skippenite (Bi2Se2Te), +4.5% (11-20) biaxial strain, out-of-plane dimension fixed; vdW-DF-cx; electron effective mass 0.15 electron masses
MgSnS2 [P4/nmm]; r²SCAN; electron effective mass 1.21 electron masses
ordered MoSe1.5Te0.5 [R3m]; r²SCAN+rVV10; electron effective mass 0.69 electron masses
SnS2 [R-3m], at 4 GPa; r²SCAN+D3(BJ); electron effective mass 0.38 electron masses
AgAl3As2Se2 [P-4m2]; PBEsol; electron effective mass 0.12 electron masses
C8H6O4S2W [P-1], at 3 GPa; SOGGA; electron effective mass 2.94 electron masses
C2Cl4N3P [Cmcm], at 0.5 GPa; TASK (remark: doubtful); electron effective mass 6.16 electron masses
Mg3Pb4S3Se4 [R3m]; OFR2; electron effective mass 0.32 electron masses
Mg4In2AsPN8 [Pm]; PBEsol; electron effective mass 0.24 electron masses
WMoS3Se, sheet, +1% uniaxial strain in its plane, at right angles to a shortest lattice vector; PBEsol; electron effective mass 0.42 electron masses
Mg2Zn2SeTe3 [P-4m2]; r²SCAN; electron effective mass 0.18 electron masses
K2TeCl4I2 [I4/mmm]; LAK; electron effective mass 0.44 electron masses
SbPbF7 [P-1], at 4 GPa; HSE06; electron effective mass 1.03 electron masses
BaReF6 [R-3m]; r²SCAN (remark: doubtful); electron effective mass 4.17 electron masses
CsLiTeBr4Cl2 [C2], at 2 GPa; optB88-vdW; electron effective mass 1.12 electron masses
Ag3PSe4 [Pmn2_1], (100) in-plane biaxial strain of -0.8%; PBEsol; electron effective mass 0.14 electron masses
CaBeSbH [P3m1]; r²SCAN+SOC; electron effective mass 0.47 electron masses
La2ScGaO6 [C2/m], constrained to the La2ScAlO6 lattice; PBEsol; electron effective mass 0.98 electron masses
BeSe [P6_3/mmc], at 2 GPa; LDA; electron effective mass 0.43 electron masses
PtZrSnSe6 [P312]; TM; electron effective mass 0.72 electron masses
Cd3MgS2Te2 [R3m]; r²SCAN+rVV10; electron effective mass 0.14 electron masses
CsGaTe2 [Ama2], shear strain of +0.75% between the [100] and [001] directions; HLE17; electron effective mass 1.15 electron masses
Cs2MgSnTe4 [I-42m]; r²SCAN-L; electron effective mass 0.57 electron masses
C2I4O2Pt2 [C2/c]; rev-vdW-DF2 (remark: doubtful); electron effective mass 2.40 electron masses